Simulation summary

DFT-r2SCAN gives ruthenium in an interstitial position in 4H-SiC (remark: the spin is unsure; a lower state may be missing) a unpaired electrons (charge +2) of 0.0, a unpaired electrons (charge +1) of 1, a unpaired electrons (charge 0) of 0.0, a unpaired electrons (charge -1) of 1, a unpaired electrons (charge -2) of 0.0 and a local moment on the Ru atom (charge +1, in its PAW sphere) of 0.47 μB.